(101) surface of α-cristobalite SiO2 with 4.9 Q³ silanols/nm², gain peak (mostly the O-H stretch of OH bonded to Si) in the infrared difference spectrum (after less before, reacting groups only, field normal to the surface, 20 cm-1 line width) of the step O-SiMe3* + AlMe3 → O-AlMe2* + SiMe4 (earlier: SiMe3(NMe2) binds at O-H and loses NMe2 as HNMe2), cell covering 1.6 square nanometres by r²SCAN+rVV10 (remark: such values missed their lab check in r2SCAN+rVV10; the product may have lower forms) → harmonic vibrational frequency 3777 cm⁻¹